First-principles data

HfO2, lattice O atom given an initial recoil energy, monoclinic baddeleyite, a < b < c, β = 99°, bonded to 3 Hf, 192-atom supercell at 0 K, recoil along [0.28 -0.91 -1], 45° from pointing at a bonded neighbour, impact parameter 0.3 Å to the O atom 2.5 Å ahead by r2SCAN molecular dynamics (remark: the pseudopotentials are a few % off in the closest collision) → peak kinetic energy of any non-PKA atom (39.1 eV recoil) 18.1 eV